When SnGe2S5Te (P1) (lattice parameters set to Hf2SnS5Te values) is calculated with rVV10, the lowest optical phonon at the zone centre (negative if imaginary) is 45.05 cm⁻¹.
We ran PET-OMat-S (machine-learned potential) on Y2Ni2CSi2 (C2/m) (at 1.5 GPa) and found that its lowest optical phonon at the zone centre (negative if imaginary) is 125.0 cm⁻¹.
When HgZnCdSe3 (Cc) (-1% uniaxial strain along [010]) is calculated with r2SCAN meta-GGA, the lowest optical phonon at the zone centre (negative if imaginary) is 26.09 cm⁻¹.
We ran HISS on Cu6In2N (Fm-3m) and found that its lowest optical phonon at the zone centre (negative if imaginary) is 53.40 cm⁻¹.
When Sc2Se3 (Immm) (+1% uniaxial strain parallel to [010]) is calculated with PET-OMat-S (machine-learned potential), the lowest optical phonon at the zone centre (negative if imaginary) is 58.59 cm⁻¹.
We ran HSE06 hybrid DFT on Mn3Si (Pm-3m) (remark: doubtful) and found that its lowest optical phonon at the zone centre (negative if imaginary) is 171.0 cm⁻¹.
We ran HSE06 hybrid DFT on Zr3N2 (R-3m) (under an applied pressure of 1.5 GPa) and found that its lowest optical phonon at the zone centre (negative if imaginary) is 104.6 cm⁻¹.
When NaRbKAs (F-43m) is calculated with PET-MAD-S 1.6 (machine-learned potential), the lowest optical phonon at the zone centre (negative if imaginary) is -47.78 cm⁻¹.
We ran PET-OMAD-S (machine-learned potential) on ZrAuGa2 (P4/mmm) and found that its lowest optical phonon at the zone centre (negative if imaginary) is 70.41 cm⁻¹.
When ZnIn3AsSe4 (P1) is calculated with r2SCAN meta-GGA, the lowest optical phonon at the zone centre (negative if imaginary) is 61.81 cm⁻¹.
We ran BEEF-vdW on MgSnO3 (P2_1/m) and found that its lowest optical phonon at the zone centre (negative if imaginary) is 87.16 cm⁻¹.
When FrYSe2 (R-3m) (+1.6% axial strain along [11-20] at fixed cross-section) is calculated with PET-MAD-S 1.6 (machine-learned potential), the lowest optical phonon at the zone centre (negative if imaginary) is 35.67 cm⁻¹.
We ran PET-MAD-S 1.6 (machine-learned potential) on GeSi11 (P3m1) and found that its lowest optical phonon at the zone centre (negative if imaginary) is 62.16 cm⁻¹, its mean lattice thermal conductivity at 300 K is 75.06 W/(m K), its lattice thermal conductivity across the c axis at 300 K is 90.81 W/(m K), its lattice thermal conductivity along the c axis at 300 K is 43.56 W/(m K) and its mean lattice thermal conductivity at 300 K with a single isotope of each element is 82.69 W/(m K).
We ran MACE-MPA-0 (machine-learned potential) on Mn2CoAl3 (P4/mmm) and found that its lowest optical phonon at the zone centre (negative if imaginary) is 136.2 cm⁻¹.
When Zn2Hg2SeS3 (P1) is calculated with GGA-PBEsol, the lowest optical phonon at the zone centre (negative if imaginary) is 24.21 cm⁻¹.
When YZnGa (P63mc) (at 8 GPa) is calculated with HSE06 hybrid DFT, the lowest optical phonon at the zone centre (negative if imaginary) is 130.4 cm⁻¹.